PBE0 gives Hf at the Zr position (HfZr) in trigonal ZrTiS3Se (space group P3m1) (1-in-4 replacement) a calculated largest energy gap near the Fermi level of 1.386 eV and a calculated electronic gap between occupied and empty levels of 1.386 eV.
LDA predicts that rhombohedral ordered Ta0.8Nb0.2C (space group R-3m) has an average DOS within approximately ±0.4 eV of the Fermi level of 0.322 states/eV per atom.
HSE06@PBE gives a (0 0 1)-oriented tetragonal lithium aluminate surface (space group P41212) (4.7-Å-thick slab) an IP of 7.35 eV.
LDA predicts that a (001) thin film of AuGa intermetallic (ca. 13 Å thick, outermost gallium exchanged for tin) (remark: doubtful) has a work function Φ of 4.41 eV.